Calculated properties

Task: estimate the HSE06 result for an O vacancy near the interface of amorphous Y2O3 on amorphous SiO2 (0.2 Å into the amorphous SiO2 from interface 1, at a site bonded to 2 Si + 1 Y) (remark: one site in one model; a metastable level; this method missed its lab check).
Answer: E − EV of amorphous Y2O3 for the vertical +1 → 0 transition 2.56 eV, reorganization energy in the final charge state, q = +1 → 0 1.96 eV and mass-weighted displacement ΔQ between charge states +1 and 0 2.9 amu^½ Å